| formula | space group | system | theory | result |
|---|---|---|---|---|
| NbF4 | I4/mmm | - | HSE06+D3(BJ) | average DOS within approximately ±0.2 eV of the Fermi level 0.260 states/eV per atom |
| As1 C4 Hf1 Zr4 | I4/mmm | - | N12 | average DOS within approximately ±0.2 eV of the Fermi level 0.207 states/eV per atom |
| CaHgZnSi2 | I-4m2 | - | WC | average DOS within approximately ±0.2 eV of the Fermi level 0.192 states/eV per atom |
| Ag3 Pt2 Y3 | P-62m | - | BEEF-vdW | average DOS within approximately ±0.2 eV of the Fermi level 0.725 states/eV per atom |
| IrAg7 | Fm-3m | at 12 GPa | hybrid DFT (HSE06) | average DOS within approximately ±0.2 eV of the Fermi level 0.309 states/eV per atom |
| Hf3 S1 Se3 Te2 | Cm | -0.8% biaxial strain in the (100) plane | rev-vdW-DF2 | average DOS within approximately ±0.2 eV of the Fermi level 0.151 states/eV per atom; total energy per atom referenced to zero strain 0.696 meV atom⁻¹; mean in-plane stress (negative in compression) -0.461 GPa |
| Co1 Cu3 Ni4 | P2/m | +2% biaxial strain in the (001) plane, other dimensions held | DFT (r2SCAN) | average DOS within approximately ±0.2 eV of the Fermi level 0.880 states/eV per atom; spin polarization P close to the Fermi level -60.83 %; largest local spin magnetic moment μ_spin 2.035 μ_B |
| Nb2 Pd1 Se6 | C2/m | +1.5% biaxial strain in the (100) plane | DFT (r2SCAN) | average DOS within approximately ±0.2 eV of the Fermi level 0.536 states/eV per atom |
| CuFeBi | P4/nmm | -0.8% uniaxial strain along [001] | DFT (LDA) | average DOS within approximately ±0.2 eV of the Fermi level 0.536 states/eV per atom; spin polarization P close to the Fermi level -20.89 %; largest local spin magnetic moment μ_spin 2.296 μ_B; M_orb for the most magnetic atomic species 0.120 μ_B; total energy per atom referenced to zero strain 0.286 meV atom⁻¹; uniaxial stress (tension positive) -0.689 GPa |
| PdO2F5 | P1 | at 1.5 GPa | r2SCAN+rVV10 | average DOS within approximately ±0.2 eV of the Fermi level 0.680 states/eV per atom |
| Ga2 N1 Ni1 Pt1 | P4/mmm | at 10 GPa | DFT (r2SCAN) | average DOS within approximately ±0.2 eV of the Fermi level 0.346 states/eV per atom; Hill shear modulus 27.68 GPa; VRH Young's modulus 79.64 GPa; elastic stiffness c11 244.7 GPa; elastic stiffness c12 201.8 GPa; elastic stiffness c13 162.5 GPa |
| Au2 C1 Co1 Mg1 | P4/mmm | - | MS2 | average DOS within approximately ±0.2 eV of the Fermi level 0.359 states/eV per atom; spin polarization P close to the Fermi level -47.99 %; largest local spin magnetic moment μ_spin 1.518 μ_B |
| C3 Ge1 Si1 | Imm2 | at 5 GPa | DFT (r2SCAN) | average DOS within approximately ±0.2 eV of the Fermi level 0.065 states/eV per atom |
| Sc2FeAlC | P4/mmm | at 12 GPa | hybrid DFT (HSE06) | average DOS within approximately ±0.2 eV of the Fermi level 0.293 states/eV per atom |
| Al4 Fe1 Mn3 | P4/mmm | - | DFT (PBEsol) | average DOS within approximately ±0.2 eV of the Fermi level 0.748 states/eV per atom; spin polarization P close to the Fermi level -50.92 %; largest local spin magnetic moment μ_spin 2.017 μ_B; magnetocrystalline anisotropy K per atom (K > 0 for an easy axis) 0.100 meV atom⁻¹; K_MCA (> 0 for an easy axis) 1.307 MJ/m³; M_orb for the most magnetic atomic species 0.044 μ_B |
| Hf1 S1 Se3 Sn1 | Pm | on the lattice of SnTiSSe3 | DFT (r2SCAN) | average DOS within approximately ±0.2 eV of the Fermi level 0.127 states/eV per atom |
| Co1 Nb5 Ta4 | P4/mmm | - | DFT (PBEsol) | average DOS within approximately ±0.2 eV of the Fermi level 1.214 states/eV per atom |
| Ni1 Si3 Zr1 | Cmmm | - | BEEF-vdW | average DOS within approximately ±0.2 eV of the Fermi level 0.214 states/eV per atom |
| Al1 Co1 Ir1 | F-43m | - | DFT (r2SCAN) | average DOS within approximately ±0.2 eV of the Fermi level 0.592 states/eV per atom; ⟨vF⟩ 3.096 10⁵ m/s; spin polarization P close to the Fermi level -56.24 %; largest local spin magnetic moment μ_spin 2.129 μ_B |
| Cu2 Te1 | Cmcm | -2% biaxial strain in the (010) plane | r2SCAN+D4+SOC | average DOS within approximately ±0.2 eV of the Fermi level 0.436 states/eV per atom; total energy per atom referenced to zero strain 1.659 meV atom⁻¹; mean in-plane stress (negative in compression) -0.586 GPa |
| B1 Mg2 Pt4 | Cmmm | -1% biaxial strain in the (001) plane | DFT (LDA) | average DOS within approximately ±0.2 eV of the Fermi level 0.300 states/eV per atom |
| BaSrMg2In6 | C222 | -4.5% biaxial strain in the (001) plane, other dimensions held | DFT (r2SCAN) | average DOS within approximately ±0.2 eV of the Fermi level 0.278 states/eV per atom; total energy per atom referenced to zero strain 42.92 meV atom⁻¹; mean in-plane stress (negative in compression) -5.974 GPa |
| Bi2 Li3 Sc1 | P-3m1 | - | DFT (LDA) | average DOS within approximately ±0.2 eV of the Fermi level 0.170 states/eV per atom |
| Ag4 Au5 Sn1 | P3m1 | - | DFT (LDA) | average DOS within approximately ±0.2 eV of the Fermi level 0.282 states/eV per atom |